{"compound": "bare (110) surface of In0.5Ga0.5As", "system": "etch step HCl(g) → Cl (on 1 In) + H (on 1 As) (HCl splitting its H-Cl bond, starting over In and As), simulation cell of 1.46 nm²", "method": "RPBE//r²SCAN+rVV10", "remark": "not checked against measurements; the alloy is an ordered stand-in", "pre-reaction adsorption energy (negative = favorable) [eV]": -0.06, "E_rxn (product minus isolated reactants) [eV]": -0.59, "energy change for the same dissociation from isolated reactants to the lowest-energy product found, in any bonding arrangement [eV]": -0.69}
{"compound": "surface reaction CH3CH2OH_ads → CH3CHOH_ads + H_ads on Ru(0001) with 9.8 × 10¹⁴ cm⁻² of preadsorbed CO", "system": "in-plane cell area 1.02 nm²", "method": "r²SCAN+rVV10//rev-vdW-DF2", "remark": "not checked against measurements; includes a transfer of charge that depends on the cell, and is probably overstated", "Δ_rE for separately adsorbed species [eV]": 0.36}